Calculated properties

Formula; Space group; Method; Result
tetragonal La3 Pd12 Y1; P4/mmm, No. 123; r²SCAN; "Pd 4d orbital occupancy per atom 9.3; Pd 4d-band center vs. EF (occupied states) -2.67 eV"
orthorhombic Au1 Pd2 Sr3; Cmmm, No. 65; r²SCAN; "Pd 4d orbital occupancy per atom 9.7; Pd 4d-band center vs. EF (occupied states) -2.57 eV; Au 5d orbital occupancy per atom 9.9; Au 5d-band center vs. EF (occupied states) -4.73 eV"
YRuRh2Ga4; R-3m; r²SCAN; "Y 4d orbital occupancy per atom 2.0; Y 4d-band center vs. EF (occupied states) -2.14 eV; Ru 4d orbital occupancy per atom 7.6; Ru 4d-band center vs. EF (occupied states) -2.34 eV; Rh 4d orbital occupancy per atom 8.4; Rh 4d-band center vs. EF (occupied states) -2.62 eV"
orthorhombic Ba1 Co1 F5; P2₁2₁2₁, No. 19; r2SCAN+U; "Ba 5p orbital occupancy per atom 6.0; DOS-weighted average of E − E_VBM over occupied Ba 5p states -8.95 eV; Co 3d orbital occupancy per atom 6.6; DOS-weighted average of E − E_VBM over occupied Co 3d states -4.23 eV; F 2p orbital occupancy per atom 5.7; DOS-weighted average of E − E_VBM over occupied F 2p states -2.02 eV"